formula  symmetry  functional  remark  enthalpy of formation [eV/atom]
cubic W3Ru  Pm-3m  RPA@r2SCAN  -  0.30
cubic perovskite CsCaCl3  Pm-3m  DFT-HSE06  -  -2.42
trigonal InSnGaF6  P3  DFT (LDA)  -  -2.53
rhombohedral AuB4  R-3m  optB88-vdW  doubtful: it includes the strain energy of another functional's geometry  0.59
tetragonal MgAu5Al  P4/mmm  DFT-HSE06  doubtful: it includes the strain energy of another functional's geometry  -0.36
In3Al2P2Sb3  R3m  r2SCAN+SOC  -  -0.26
monoclinic Mg3CdHg2S6  C2/m  AM05  -  -0.70
cubic V2MoRe  F-43m  RPA@r2SCAN  -  -0.24
rhombohedral Ba4N2HI  R-3m  MACE-MPA-0 (machine-learned potential)  -  -0.81
MgZnSe2  Cm  PET-OMat-S (machine-learned potential)  -  -0.97
tetragonal SrAuCuGe2  I-4m2  optB88-vdW  -  -0.45
trigonal Rb2LiIrBr6  P-3m1  rev-vdW-DF2  -  -1.40